DFT results

Within r2SCAN meta-GGA, an In atom (bonded to 4 O; 3.33 Å from the defect) at an O vacancy holding one H (charge +1; as H on metal; the missing O was bonded to 2 Ga and 1 Zn; nearest metals Ga at 1.8 Å, Zn at 2.0 Å, Ga at 2.8 Å, Zn at 3.2 Å and In at 3.3 Å) in amorphous InGaZnO4 (remark: not checked against measurements; a learned potential made the glass; without the cell's charged background, about 0.2 eV higher per unit of positive charge; with the core hole its sign may differ) is found to have an In 1s binding energy shift without final-state effects, relative to the In average in the defect-free film of 0.21 eV and a defect-induced initial-state shift in the In 1s binding energy of the same atom of 0.12 eV.